Calculated properties

When LaSn2TaO6 in Fm-3m is calculated with DFT-HSE06 (remark: doubtful: it includes the strain energy of another functional's geometry), the ΔHf is -2.07 eV/atom.
We ran DFT-PBEsol on AcAgSeO6 in P312 and found that its ΔHf is -1.31 eV/atom.
We ran DFT-HSE06 on Cu3SbTe4 in I-42m (remark: doubtful: it includes the strain energy of another functional's geometry) and found that its ΔHf is -0.16 eV/atom.
We ran DFT-HSE06 on Mg2LuSbO6 in R3 and found that its ΔHf is -2.62 eV/atom.
When Mn2CuCoSe4 in P-42m is calculated with DFT-r2SCAN (remark: doubtful: it relaxed to a cell whose proportions differ from the given one's by over 8%), the ΔHf is -0.49 eV/atom.
When CaAlCl6 in Fm-3m is calculated with PET-MAD-S 1.6 (machine-learned potential), the ΔHf is -1.73 eV/atom.
We ran DFT-PBEsol on Nb5Al3C in P63/mcm and found that its ΔHf is -0.40 eV/atom.
We ran DFT-r2SCAN on Sc4PdPt3 in R-3m and found that its ΔHf is -1.24 eV/atom.
We ran DFT-r2SCAN on Hf2TiPd2Ni2Sb4 in Pm and found that its ΔHf is -0.58 eV/atom.
We ran DFT-PBEsol on CdMnSe2 in Cm and found that its ΔHf is -0.39 eV/atom.
When SnGe3C6 in Imm2 is calculated with PET-MAD-S 1.6 (machine-learned potential), the ΔHf is 0.80 eV/atom.
We ran PET-OMat-S (machine-learned potential) on NpFe2 in Fd-3m and found that its ΔHf is 0.07 eV/atom.
We ran MACE-MPA-0 (machine-learned potential) on Nb7Pt in I4/mmm and found that its ΔHf is -0.19 eV/atom.
When Co5Pd3 in Pmm2 is calculated with DFT-r2SCAN (remark: doubtful: it includes the strain energy of another functional's geometry), the ΔHf is 0.04 eV/atom.
We ran DFT-r2SCAN on TaNbRu4 in P-3m1 and found that its ΔHf is -0.13 eV/atom.
We ran TM on Ti3TaRu3Co in P4mm (remark: doubtful: it includes the strain energy of another functional's geometry) and found that its ΔHf is -0.59 eV/atom.
When Ti4Ni3 in P6/mmm is calculated with r2SCAN+rVV10, the ΔHf is -0.33 eV/atom.
We ran DFT-PBEsol on Pd4In3Sn3 in P2/c and found that its ΔHf is -0.44 eV/atom.
When Mg2LaSi2 in P4/mmm is calculated with RPA@r2SCAN, the ΔHf is -0.49 eV/atom.
We ran DFT-r2SCAN on Mg2SiO4 in I4/mmm and found that its ΔHf is -2.74 eV/atom. Experimentally, Mg2SiO4 (orthorhombic, Pnma) has a formation enthalpy of -2172 kJ/mol (298 K).
We ran DFT-PBEsol on SrMg2La in Fm-3m and found that its ΔHf is -0.04 eV/atom.
When Zn4STe3 in R3m is calculated with DFT-PBEsol, the ΔHf is -0.45 eV/atom.
When NiAg7 in Fm-3m is calculated with MACE-MPA-0 (machine-learned potential), the ΔHf is 0.10 eV/atom.
We ran AM05 on AgAu5Cu in Imm2 (remark: doubtful: it includes the strain energy of another functional's geometry) and found that its ΔHf is -0.01 eV/atom.
We ran DFT-HSE06 on magnesium wolframate in I41/a and found that its ΔHf is -2.34 eV/atom. Experiment gives MgWO4 (P2/c) a formation enthalpy of -1516 kJ/mol, or -2.619 eV/atom (298 K).
When Al3SbAs2 in P-3m1 (P3m1 order with 17% unlike pairs) is calculated with TPSS (remark: doubtful: it includes the strain energy of another functional's geometry), the ΔHf is -0.14 eV/atom.
When La2GeCl2 in R-3m is calculated with HSE06+D3(BJ) (remark: doubtful: it includes the strain energy of another functional's geometry), the ΔHf is -1.91 eV/atom.
We ran DFT-r2SCAN on Ti3Ag3Pd2 in R-3m and found that its ΔHf is -0.06 eV/atom.
We ran DFT (LDA) on Au6Pd2Sn3Sb in Pmm2 (remark: doubtful: it includes the strain energy of another functional's geometry) and found that its ΔHf is 0.05 eV/atom.
We ran MACE-MPA-0 (machine-learned potential) on AgAuGa2Te8 in P-1 and found that its ΔHf is -0.11 eV/atom.
We ran r2SCAN+rVV10 on KMn2F7 in Cmmm (remark: doubtful: it includes the strain energy of another functional's geometry) and found that its ΔHf is -2.91 eV/atom.
When PtCu6Ge in P-6m2 is calculated with SCAN (remark: doubtful: it includes the strain energy of another functional's geometry), the ΔHf is -0.11 eV/atom.